| Formula | Space group | System | Theory | Remark | Mean electron effective mass [m_e] |
|---|---|---|---|---|---|
| ZnPb3Se3Te | Pmm2 | - | GGA-PBEsol | doubtful: the gap is so narrow that the bands may be inverted | 0.43 |
| KRbH2S2O6 | P1 | -1.5% uniaxial strain along [001] | r²SCAN | - | 1.44 |